## gaseous LaCl2(OMe)⁻, doublet, anion of: dichloro(methoxo)lanthanum
ωB97X-D3(BJ) results
La-Cl distance (center to ligand): 2.693 Å
La-O distance: 2.182 Å
Cl-La-Cl angle: 114 degrees
Cl-La-O angle: 111 degrees

## gaseous LaCl2(OMe)⁺, doublet, cation of: dichloro(methoxo)lanthanum
ωB97X-D3(BJ) results
La-Cl distance (center to ligand): 2.519 Å
La-O distance: 2.468 Å
Cl-La-Cl angle: 110 degrees
smallest Cl-La-O angle: 89 degrees
largest Cl-La-O angle: 91 degrees

## gaseous LaCl3(AsH3)⁻, doublet, anion of: (arsine)trichlorolanthanum
ωB97X-D3(BJ) results
La-Cl distance (center to ligand): 2.695 Å
La-As distance: 3.096 Å
smallest As-La-Cl angle: 74 degrees
largest As-La-Cl angle: 162 degrees
smallest Cl-La-Cl angle: 113 degrees
largest Cl-La-Cl angle: 118 degrees

## gaseous LaCl3(PMe3)
PBE0-D3(BJ) results
La-Cl distance (centre to ligand): 2.609 Å
La-P distance (centre to ligand): 2.980 Å
intrinsic atomic orbital charge on the central La: 1.00 e
Bader charge on the central La: 2.03 e

## gaseous LaCl⁻, doublet, anion of: lanthanum monochloride
ωB97X-D3(BJ) results
La-Cl distance: 2.641 Å

## gaseous LaCl2(NEt2)
PBE0-D3(BJ) results
La-Cl distance (centre to ligand): 2.620 Å
La-N distance (centre to ligand): 2.201 Å
intrinsic atomic orbital charge on the central La: 1.14 e
Bader charge on the central La: 2.05 e

## gaseous LaCl2(NCO)⁻, doublet, anion of: dichloro(isocyanato)lanthanum
ωB97X-D3(BJ) results
La-Cl distance (center to ligand): 2.671 Å
La-N distance: 2.392 Å
Cl-La-Cl angle: 117 degrees
smallest Cl-La-N angle: 114 degrees
largest Cl-La-N angle: 115 degrees

## gaseous LaCl3(NCMe), name: (acetonitrile)trichlorolanthanum
ωB97X-D3(BJ) results
La-Cl distance (center to ligand): 2.614 Å
La-N distance: 2.618 Å
smallest Cl-La-Cl angle: 117 degrees
largest Cl-La-Cl angle: 118 degrees
smallest Cl-La-N angle: 98 degrees
largest Cl-La-N angle: 101 degrees